Computed values

compound & space group & theory & result \\
\hline
Zr2GeO6 & P321 & DFT-r2SCAN & formation energy -3.1 eV per atom \\
Mo3 Re2 W3 Zr4(10-10) & P-6m2, hexagonal & DFT-r2SCAN & γ$_{surf}$ 2.8 J/m² \\
tetragonal lithium metaborate & - & DFT-r2SCAN & bulk elastic modulus 172 GPa \\
Fe1 Nb2 O3(0 0 1) & P4/mmm, tetragonal & DFT-PBEsol & γ$_{surf}$ 2.0 J/m² \\